Computed values

crystal	system	method	remark	⁷³Ge Fermi contact hyperfine interaction [MHz]	⁷³Ge axial hyperfine parameter b (defined by A∥ = a + 2b) [MHz]
diamond-cubic germanium	substitutional Mn impurity (MnGe), at the measured lattice, charge -1, spin 2, about Cs symmetry, nucleus: Ge with 4 Ge at 2.43 to 2.45 Å, 4.04 Å from the atom with the most spin	r2SCAN on HSE06 geometries	the isotropic part lacks core polarization	-4.23	-0.20
rutile germanium dioxide	Tc-on-Ge substitution (TcGe), charge +2, spin 1/2, about D2h symmetry, nucleus: Ge with 6 O at 1.85 to 1.99 Å, 3.5 Å from the atom with the most spin, mean of 4 alike	DD-PBE0 on HSE06 geometries	the isotropic part lacks core polarization	-3.29	-0.34